ωB97X-D3(BJ) predicts that the reactant complex of the gas-phase oxidative addition Ru(tmm)(CO)2 + HI → RuH(tmm)I(CO)2 (singlet; tmm: trimethylenemethane) has an iodine–hydrogen distance for the bond that the reaction cleaves of 1.61 angstrom, an I–H Mayer BO (bond cleaved in the reaction) of 0.95, a Ru-I internuclear distance for the bond formed in going from reactants to products of 2.67 angstrom, a Mayer bond order of the Ru–I bond formed in the reaction of 0.55, a Ru-H internuclear distance for the bond formed in going from reactants to products of 3.46 angstrom and a Mayer bond order of the Ru–H bond formed in the reaction of 0.00.

a collision-limit estimate on ωB97M-V//PBE0-D3(BJ) gives the gas-phase reaction WCl → W + Cl (remark: not checked against measurements; a ground state's spin is unsure) an upper-limit estimate of log10(k_∞ / s⁻¹) at T = 200 °C of -31.1, an upper-limit estimate of log10(k_∞ / s⁻¹) at T = 300 °C of -23.1 and an upper-limit estimate of log10(k_∞ / s⁻¹) at T = 400 °C of -17.5.

a collision-limit estimate on CCSD(T)//PBE0-D3(BJ) gives the gas-phase reaction HfCp2(NH2)2 → HfCp2(NH2) + NH2 (remark: not checked against measurements) an upper-limit estimate of log10(k_∞ / s⁻¹) at T = 200 °C of -21.9, an upper-limit estimate of log10(k_∞ / s⁻¹) at T = 300 °C of -15.0 and an upper-limit estimate of log10(k_∞ / s⁻¹) at T = 400 °C of -10.1.

transition-state theory on HSE06-D3(BJ)//r2SCAN+rVV10 with a ωB97M-V cluster correction gives the etch step (*N)2(*NH)SiF + HF(g) + NH3(g) → (*N)2SiF2···*NH2 + NH3(g) (HF adding across the Si-N back bond (to *NH), with NH3 as the proton's relay) on (0001) surface of β-Si3N4 terminated by F (6.0 nm⁻²) and NH (6.0 nm⁻²) (1.50 nm² supercell) (remark: r2SCAN+rVV10 missed its lab check on barriers; the products lie above the transition state) a log10(k/s⁻¹) for barrier crossing from the adsorbed state at 25 °C of -9.9, a log10(k/s⁻¹) for barrier crossing from the adsorbed state at 250 °C of -0.9 and a log10(k/s⁻¹) for barrier crossing from the adsorbed state at 600 °C of 3.8.

CCSD(T)//PBE0-D3(BJ) gives the gas-phase reaction SiMeCl3 + HF → SiFCl3 + CH4 (remark: not checked against measurements; the barrier from the reactants' complex may be much higher) a H_TS − ΣH(separated reactants) at 298 K, one step of 179.9 kJ/mol.

RPBE//r2SCAN+rVV10 predicts that the reaction SnCl4(g) → SnCl3* + Cl* (dissociative adsorption) at the two atoms of the upper terrace's last dimer (bare Si and bare Si) on H-covered Si(001)-(2×1) with rebonded SB step edges, apart from the reacting sites (surface cell area 4.73 nm²) (remark: not checked against measurements; a bare dimer is flat rather than buckled in some state) has an overall reaction energy, from the separated reactants to the product of -2.26 eV.

r2SCAN+rVV10 predicts that La-doped m-Hf0.5Zr0.5O2 (P21/c), 6.25 cat% La, with 1.56% compensating O vacancies (in-plane cell vectors of the polar phase's (001) plane scaled by +1% biaxial strain, own orientation of lowest energy, one special quasi-random Hf15Zr15La2O63 cell) has an average dynamical charge of La, Born (transverse) of 4.31 e, an average dynamical charge of Hf, Born (transverse) of 5.15 e, an average dynamical charge of Zr, Born (transverse) of 5.22 e and an average dynamical charge of O, Born (transverse) of -2.61 e.

r2SCAN-D4/SMD//B3LYP-D4 gives the aqueous cleavage of the Sn-O bond of Sn(OH)3-OGa(OH)2(H2O) (a cluster model of an oxide of In, Ga, Zn or Sn, such as IGZO or ITO) by OH⁻ (3 further explicit waters, etchant at 1 mol/L, hydrolysis) (remark: this method missed its lab check; the change with temperature is unreliable; the metal has fewer neighbors than in many solids, so may react far more easily than its film; the metal may hold too few waters; ωB97M-V's barriers on metals are below measured ones; forms with a further bridge, which can be much lower, were left out) a log10 of the Eyring rate constant per bond (s⁻¹) at 80 °C and 1 M etchant of 5.9.

HSE06 gives interstitial O in amorphous In-Ga oxide (In:Ga = 3:1) (at a site where it rests at charge 0 as a peroxide ion, with O bonded to In at 2.12 Å, In at 2.13 Å, In at 2.63 Å, and O bonded to In at 2.16 Å, In at 2.41 Å, In at 2.54 Å, Fermi level at the conduction band minimum, against ½O2) (remark: a learned potential made the glass; not checked against measurements, and a related check on crystals missed; one site in one model) a formation energy in charge state 0 of 0.88 eV and a formation energy in charge state -2 of -0.14 eV.

r2SCAN+rVV10 predicts that a loss peak (mostly the O-H stretch of OH bonded to Si; the lower in wavenumber of 2 such) in the infrared difference spectrum (after less before, reacting groups only, field normal to the surface, 20 cm-1 line width) of the step O-H* + SiHCl3 → O-SiHCl2* + HCl on amorphous SiO2 surface with 4.1 OH groups per nm² (1.5 nm² supercell) (remark: such values missed their lab check in r2SCAN+rVV10; one small patch, and a learned potential made the glass; the product may have lower forms) has a harm. freq. of 3832 1/cm.

LAK on r2SCAN geometries predicts that an H atom (neighbours Zn at 1.67 Å (which has 4 O), In at 1.91 Å (5 O); nearest O at 2.31 and 2.31 Å) with the most spin in its sphere at interstitial H (charge 0; as H on metal; nearest metals Zn at 1.7 Å, In at 1.9 Å, Ga at 2.8 Å, Zn at 2.8 Å and In at 2.9 Å) in am-InGaZnO4 (remark: a learned potential made the glass; the structure isn't a minimum in HSE06; this form is never the stable one in HSE06) has an isotropic hyperfine coupling a_iso(¹H) of 575 MHz, a ¹H A-tensor principal value (smallest by absolute value) of 573 MHz, a principal hyperfine parameter A_ii of ¹H (second largest in magnitude) of 574 MHz and a principal ¹H hyperfine coupling constant of greatest magnitude of 578 MHz.

B2GP-PLYP-D3(BJ)//ωB97X-D3(BJ) gives the gas-phase dissociative electron attachment e⁻ + SnMe2I → SnMeI⁻ + CH3 (remark: not checked against measurements) a 0 K thermochemical threshold energy of -0.03 eV.